DFT results

Formula; Space group; Case; Functional; Remark; Result; measured
copper monoxide; P4_2/mmc; uniaxial strain ε = -1.2% along [001]; DFT (PBEsol); -; "phonon-limited in-plane resistivity ρ_ab at 300 K 42.71 μΩ-cm; phonon-limited resistivity along the c axis at 300 K 23.09 μΩ-cm; electron-phonon coupling constant λ 0.438; 300 K electron mean free path 3.742 nm"; -
Cu2 F6 Sr1; P-31m; at the lattice parameters of SrNi2F6; DFT (PBEsol); -; largest local magnetic moment (spin contribution) 0.744 μ_B; -
Ca1 La2 Zn3; P4/mmm; -; r2SCAN meta-GGA; -; "a 3.734 Å; c 11.16 Å; volumetric mass density 5.487 g cm⁻³; mean nearest-neighbour (NN) spacing 3.224 Å"; -
hexagonal diamond elemental silicon; P6_3/mmc; uniaxial strain ε = +0.5% along [0001]; DFT-LDA; -; "E_strained − E_unstrained 0.314 meV atom⁻¹; uniaxial stress (tension positive) 1.024 GPa"; -
C2 Ge3 Sn3; R3m; -; BEEF-vdW; -; atomic volume 21.1 Å3/atom; -
Al6 Au1 Ba2 Cu1; R-3m; -; DFT (PBEsol); -; "mean density of states in a window of roughly ±0.2 eV centred on E_F 0.363 states/eV per atom; G_Hill 30.38 GPa; polycrystalline Young's modulus (Hill) 78.16 GPa; second-order elastic constant C11 119.4 GPa; second-order elastic constant C12 41.54 GPa; second-order elastic constant C13 31.57 GPa"; -
Cu1 Fr5 O2 S1; P4/mmm; -; DFT (PBEsol); -; atomic volume 36.3 Å3/atom; -
Mn3 V2; I4/mmm; -; HSE06 hybrid DFT; -; computed band gap 0.00 eV; -
Fe1 Ge3 La1; I4mm; -2.25% biaxial strain in (001), no Poisson relaxation; SevenNet-0 (machine-learned potential); without LO-TO splitting; highest optical phonon frequency at Γ 280 1/cm; -
alpha-stannous sulfide; -; ε_biax = -1.5% in the (001) plane; HSE06 hybrid DFT; -; "computed smallest valence-to-conduction band gap at the same k-point 1.618 eV; E_strained − E_unstrained 1.377 meV atom⁻¹; average in-plane stress (σ_xx + σ_yy)/2 (tensile > 0) -0.596 GPa"; unstrained SnS (orthorhombic, Pnma): smallest direct gap 1.3 eV
Au1 Sr2; Cmce; -; AM05; "doubtful: it relaxed to a cell whose proportions differ from the given one's by over 8%; without LO-TO splitting"; highest optical phonon frequency at Γ 121 1/cm; -
Al1 In5 P4 Sb2; P3m1; -; r2SCAN meta-GGA; without LO-TO splitting; highest optical phonon frequency at Γ 423 1/cm; -